{"formula": "HfSe5", "sg": "Cmcm", "xc": "r2SCAN+rVV10", "mean Bader charge (Hf) [e]": 1.98, "mean Bader charge (Se) [e]": -0.40}